Sr₂B₄SnPbS₁₂ [P1̄]; CAM-B3LYP (remark: doubtful: it includes the strain energy of another functional's geometry); energy of mixing from SrB2PbS6 and SrB2SnS6 in the R-3 structure 2.020 meV/atom